First-principles data

At the HSE level, O-deficient site (V_O) with 2 H added, close to the a-Al2O3/a-InGaZn4O7 interface (0.2 Å into the amorphous InGaZn4O7 from interface 2) (remark: one site in one model; a lower structure may be missing; the passivant doesn't stay bonded at the defect; includes a wider rearrangement of the stack; not checked against measurements) shows a binding energy (positive if bound) relative to 2 separate atoms of interstitial H 6.9 Å into the amorphous InGaZn4O7 (Fermi level at the VBM of amorphous InGaZn4O7) of -0.39 eV and a binding energy (positive if bound) relative to 2 separate atoms of interstitial H 6.9 Å into the amorphous InGaZn4O7 (Fermi level at mid-gap of amorphous InGaZn4O7) of -0.39 eV.